Computed values

optPBE-vdW predicts that Cs2PbSn2Te4 (C2/m) has a directional harmonic mean hole mass ⟨1/m_h*⟩⁻¹ of 0.510 mₑ.
GGA-PBEsol gives monoclinic Fr5Br2I3 (C2/m, monoclinic) (remark: doubtful) a directional harmonic mean hole mass ⟨1/m_h*⟩⁻¹ of 1.641 mₑ.
LDA gives rhombohedral Pb3CdS2Se2 (R-3m, rhombohedral) a directional harmonic mean hole mass ⟨1/m_h*⟩⁻¹ of 0.307 mₑ.
PBEsol+D3 gives a freestanding sheet of monoclinic Sn2S3Se (Cm, monoclinic) (2 layers) a directional harmonic mean hole mass ⟨1/m_h*⟩⁻¹ of 0.446 mₑ.
r²SCAN predicts that Cd4As3P5 (P1) has a directional harmonic mean hole mass ⟨1/m_h*⟩⁻¹ of 0.611 mₑ and an enthalpy of mixing ΔH_mix from the Pna21 end members CdP2 and CdAs2 of 21.32 meV atom⁻¹.
TM gives Cu2ZnSiS3Te (Cm) a directional harmonic mean hole mass ⟨1/m_h*⟩⁻¹ of 0.779 mₑ.
mBEEF gives trigonal ScPbIO6 (P312, trigonal) a directional harmonic mean hole mass ⟨1/m_h*⟩⁻¹ of 0.676 mₑ.
LDA predicts that CdAt2 (P-3m1) has a directional harmonic mean hole mass ⟨1/m_h*⟩⁻¹ of 0.543 mₑ.
r²SCAN predicts that InGa3BP5 (R3m) has a directional harmonic mean hole mass ⟨1/m_h*⟩⁻¹ of 0.278 mₑ.
r2SCAN+D4 gives Cs6KNaS4 (I-42m) a directional harmonic mean hole mass ⟨1/m_h*⟩⁻¹ of 2.221 mₑ.
GGA-PBEsol predicts that monoclinic CsBeCl3 (C2/m, monoclinic) has a directional harmonic mean hole mass ⟨1/m_h*⟩⁻¹ of 4.253 mₑ, a G_VRH of 5.60 GPa, a modulus of elasticity (Hill average) of 14.63 GPa, a Voigt-Reuss-Hill Poisson ratio ν_VRH of 0.306 and an isotropic aggregate V_P of 2.593 km s⁻¹.
r²SCAN predicts that Y2NbVSe8 (I-4) has a directional harmonic mean hole mass ⟨1/m_h*⟩⁻¹ of 0.891 mₑ.